Simulation summary

underdense amorphous InGaZnO$_{4}$ of density 4.75 g/cm³, O atom (bonded to 3 In; 3.75 Å from the defect) at interstitial H (charge -1; as a hydroxyl; nearest metals Zn at 2.4 Å, In at 2.7 Å, In at 2.8 Å, Zn at 2.9 Å and In at 2.9 Å) by DFT (r2SCAN) (remark: not checked against measurements; a learned potential made the glass; metals trap two of the electrons, and in HSE06 such forms are almost never as stable as charge +1; includes a lasting rearrangement of the glass; without the cell's charged background, about 0.2 eV higher per unit of positive charge; with the core hole its sign may differ) → initial-state chemical shift of the O 1s binding energy from its mean in the defect-free film -0.38 eV, initial-state contribution to the O 1s binding energy shift, referenced to the same atom with no defect present -0.08 eV
amorphous InGaZnO_x (In/Ga/Zn molar ratio 1/1/2), O atom (bonded to 2 In, 1 Ga and 1 Zn; 2.58 Å from the defect) at an O vacancy (charge 0; the missing O was bonded to 1 In, 1 Ga and 2 Zn; nearest metals Zn at 1.6 Å, In at 1.9 Å, Zn at 2.3 Å, Ga at 2.5 Å and Zn at 3.2 Å) by DFT (r2SCAN) (remark: not checked against measurements; a learned potential made the glass; it may ionize in a larger cell; includes a lasting rearrangement of the glass; with the core hole its sign may differ) → initial-state chemical shift of the O 1s binding energy from its mean in the defect-free film 0.04 eV, initial-state contribution to the O 1s binding energy shift, referenced to the same atom with no defect present 0.26 eV
Ga$_{2}$O$_{3}$ with an amorphous structure, O atom (bonded to 3 Ga; 3.31 Å from the defect) (the higher in shift of 2 such) at an O vacancy holding one H (charge -1; as H on metal; the missing O was bonded to 3 Ga; nearest metals Ga at 1.7 Å, Ga at 1.9 Å, Ga at 2.3 Å, Ga at 3.4 Å and Ga at 3.6 Å) by DFT (r2SCAN) (remark: not checked against measurements; a learned potential made the glass; metals trap two of the electrons, and in HSE06 such forms are almost never as stable as charge +1; without the cell's charged background, about 0.2 eV higher per unit of positive charge; with the core hole its sign may differ) → initial-state chemical shift of the O 1s binding energy from its mean in the defect-free film 0.13 eV, initial-state contribution to the O 1s binding energy shift, referenced to the same atom with no defect present -0.12 eV
amorphous indium-gallium oxide (3:1 In:Ga), O atom (bonded to 3 In and 1 Ga; 2.82 Å from the defect) at interstitial H (charge -1; as a hydroxyl; nearest metals In at 2.5 Å, In at 2.5 Å, In at 2.8 Å, In at 3.0 Å and In at 3.1 Å) by DFT (r2SCAN) (remark: not checked against measurements; a learned potential made the glass; it may ionize in a larger cell; metals trap two of the electrons, and in HSE06 such forms are almost never as stable as charge +1; includes a lasting rearrangement of the glass; without the cell's charged background, about 0.2 eV higher per unit of positive charge; with the core hole its sign may differ) → initial-state chemical shift of the O 1s binding energy from its mean in the defect-free film 0.46 eV, initial-state contribution to the O 1s binding energy shift, referenced to the same atom with no defect present -0.14 eV
amorphous InGaZnO_x (In/Ga/Zn molar ratio 2/1/1), O atom (bonded to 4 In; 3.54 Å from the defect) at an O vacancy holding one H (charge -1; as H on metal; the missing O was bonded to 1 In and 2 Ga; nearest metals Ga at 1.8 Å, In at 2.1 Å, Ga at 2.7 Å, In at 3.2 Å and Zn at 3.3 Å) by DFT (r2SCAN) (remark: not checked against measurements; a learned potential made the glass; it may ionize in a larger cell; metals trap two of the electrons, and in HSE06 such forms are almost never as stable as charge +1; includes a lasting rearrangement of the glass; without the cell's charged background, about 0.2 eV higher per unit of positive charge; with the core hole its sign may differ) → initial-state chemical shift of the O 1s binding energy from its mean in the defect-free film 0.10 eV, initial-state contribution to the O 1s binding energy shift, referenced to the same atom with no defect present 0.02 eV
amorphous indium-gallium oxide (1:5 In:Ga), O atom (bonded to 3 Ga; 2.91 Å from the defect) at an O vacancy holding two H (charge 0; as two H on metals; the missing O was bonded to 3 Ga; nearest metals Ga at 2.0 Å, Ga at 2.0 Å, Ga at 2.5 Å, Ga at 3.2 Å and Ga at 3.6 Å) by DFT (r2SCAN) (remark: not checked against measurements; a learned potential made the glass; with the core hole its sign may differ) → initial-state chemical shift of the O 1s binding energy from its mean in the defect-free film 0.01 eV, initial-state contribution to the O 1s binding energy shift, referenced to the same atom with no defect present -0.05 eV
amorphous indium-zinc oxide (1:3 In:Zn), O atom (bonded to 3 Zn; to 4 Zn without the defect; 1.62 Å from the defect) at an O vacancy holding two H (charge +2; as one H on metal and a hydroxyl; the missing O was bonded to 1 In and 3 Zn; nearest metals Zn at 1.9 Å, Zn at 1.9 Å, In at 2.4 Å, Zn at 2.5 Å and Zn at 3.0 Å) by DFT (r2SCAN) (remark: not checked against measurements; a learned potential made the glass; without the cell's charged background, about 0.2 eV higher per unit of positive charge; with the core hole its sign may differ) → initial-state chemical shift of the O 1s binding energy from its mean in the defect-free film -0.10 eV, initial-state contribution to the O 1s binding energy shift, referenced to the same atom with no defect present -0.03 eV
amorphous InGaZnO_x (In/Ga/Zn molar ratio 4/1/1), O atom (bonded to 2 In and 1 Ga; 3.70 Å from the defect) at an O vacancy holding one H (charge -1; as H on metal; the missing O was bonded to 4 In; nearest metals In at 1.8 Å, In at 2.0 Å, In at 2.6 Å, In at 2.8 Å and In at 3.4 Å) by DFT (r2SCAN) (remark: not checked against measurements; a learned potential made the glass; it may ionize in a larger cell; metals trap two of the electrons, and in HSE06 such forms are almost never as stable as charge +1; without the cell's charged background, about 0.2 eV higher per unit of positive charge; with the core hole its sign may differ) → initial-state chemical shift of the O 1s binding energy from its mean in the defect-free film 0.04 eV, initial-state contribution to the O 1s binding energy shift, referenced to the same atom with no defect present -0.38 eV
amorphous InGaZnO_x (In/Ga/Zn molar ratio 2/1/2), O atom (bonded to 1 In, 1 Ga and 1 Zn; 3.19 Å from the defect) at an O vacancy (charge +2; the missing O was bonded to 1 In, 1 Ga and 1 Zn; nearest metals Zn at 2.3 Å, Ga at 2.7 Å, In at 3.0 Å, In at 3.1 Å and Ga at 3.4 Å) by DFT (r2SCAN) (remark: not checked against measurements; a learned potential made the glass; without the cell's charged background, about 0.2 eV higher per unit of positive charge; with the core hole its sign may differ) → initial-state chemical shift of the O 1s binding energy from its mean in the defect-free film -0.18 eV, initial-state contribution to the O 1s binding energy shift, referenced to the same atom with no defect present 0.10 eV
amorphous indium-zinc oxide (1:5 In:Zn), O atom (bonded to 2 In and 2 Zn; 3.23 Å from the defect) at interstitial H (charge -1; as H on metal; nearest metals Zn at 1.7 Å, Zn at 1.7 Å, In at 2.7 Å, In at 3.0 Å and Zn at 3.0 Å) by DFT (r2SCAN) (remark: not checked against measurements; a learned potential made the glass; usually not the lowest form at this charge; without the cell's charged background, about 0.2 eV higher per unit of positive charge; with the core hole its sign may differ) → initial-state chemical shift of the O 1s binding energy from its mean in the defect-free film 0.16 eV, initial-state contribution to the O 1s binding energy shift, referenced to the same atom with no defect present 0.15 eV
amorphous In-Ga-Zn oxide (In:Ga:Zn = 1:3:2), O atom (bonded to 3 Ga; 3.30 Å from the defect) at an O vacancy (charge +2; the missing O was bonded to 1 In and 2 Ga; nearest metals Ga at 2.2 Å, In at 2.6 Å, Ga at 3.0 Å, Zn at 3.4 Å and In at 3.5 Å) by DFT (r2SCAN) (remark: not checked against measurements; a learned potential made the glass; includes a lasting rearrangement of the glass; without the cell's charged background, about 0.2 eV higher per unit of positive charge; with the core hole its sign may differ) → initial-state chemical shift of the O 1s binding energy from its mean in the defect-free film -0.15 eV, initial-state contribution to the O 1s binding energy shift, referenced to the same atom with no defect present -0.48 eV
amorphous InGaZnO_x (In/Ga/Zn molar ratio 1/1/4), O atom (bonded to 1 In and 3 Zn; 3.02 Å from the defect) at interstitial H (charge -1; as H on metal; nearest metals Zn at 1.7 Å, In at 1.9 Å, Zn at 2.5 Å, In at 2.9 Å and Zn at 3.2 Å) by DFT (r2SCAN) (remark: not checked against measurements; a learned potential made the glass; usually not the lowest form at this charge; without the cell's charged background, about 0.2 eV higher per unit of positive charge; with the core hole its sign may differ) → initial-state chemical shift of the O 1s binding energy from its mean in the defect-free film -0.03 eV, initial-state contribution to the O 1s binding energy shift, referenced to the same atom with no defect present -0.30 eV
amorphous InGaZnO_x (In/Ga/Zn molar ratio 4/2/3), O atom (bonded to 2 In and 1 Zn; to 2 In, 1 Ga and 1 Zn without the defect; 2.40 Å from the defect) at an O vacancy holding two H (charge 0; as two H on metals; the missing O was bonded to 2 In and 2 Ga; nearest metals Ga at 1.7 Å, Ga at 2.2 Å, In at 2.4 Å, In at 2.4 Å and Zn at 3.6 Å) by DFT (r2SCAN) (remark: not checked against measurements; a learned potential made the glass; with the core hole its sign may differ) → initial-state chemical shift of the O 1s binding energy from its mean in the defect-free film -0.08 eV, initial-state contribution to the O 1s binding energy shift, referenced to the same atom with no defect present -0.21 eV
amorphous InGaZnO_x (In/Ga/Zn molar ratio 3/1/2), O atom (bonded to 2 In and 1 Zn; to 3 In and 1 Zn without the defect; 2.50 Å from the defect) at an O vacancy (charge +2; the missing O was bonded to 2 In and 1 Ga; nearest metals In at 2.3 Å, In at 2.4 Å, Ga at 2.6 Å, Zn at 3.4 Å and Ga at 3.5 Å) by DFT (r2SCAN) (remark: not checked against measurements; a learned potential made the glass; without the cell's charged background, about 0.2 eV higher per unit of positive charge; with the core hole its sign may differ) → initial-state chemical shift of the O 1s binding energy from its mean in the defect-free film -0.74 eV, initial-state contribution to the O 1s binding energy shift, referenced to the same atom with no defect present -0.03 eV
amorphous indium-gallium oxide (1:2 In:Ga), O atom (bonded to 3 Ga; 3.08 Å from the defect) at an O vacancy (charge +2; the missing O was bonded to 1 In and 2 Ga; nearest metals Ga at 1.8 Å, Ga at 2.2 Å, In at 2.7 Å, Ga at 3.5 Å and Ga at 3.5 Å) by DFT (r2SCAN) (remark: not checked against measurements; a learned potential made the glass; includes a lasting rearrangement of the glass; without the cell's charged background, about 0.2 eV higher per unit of positive charge; with the core hole its sign may differ) → initial-state chemical shift of the O 1s binding energy from its mean in the defect-free film -0.39 eV, initial-state contribution to the O 1s binding energy shift, referenced to the same atom with no defect present -0.34 eV
amorphous indium-gallium oxide (2:1 In:Ga), O atom (bonded to 1 In and 2 Ga; 2.49 Å from the defect) at an O vacancy holding two H (charge 0; as two H on metals; the missing O was bonded to 3 In and 1 Ga; nearest metals Ga at 1.9 Å, In at 2.2 Å, In at 2.3 Å, In at 2.5 Å and In at 3.4 Å) by DFT (r2SCAN) (remark: not checked against measurements; a learned potential made the glass; with the core hole its sign may differ) → initial-state chemical shift of the O 1s binding energy from its mean in the defect-free film 0.23 eV, initial-state contribution to the O 1s binding energy shift, referenced to the same atom with no defect present 0.07 eV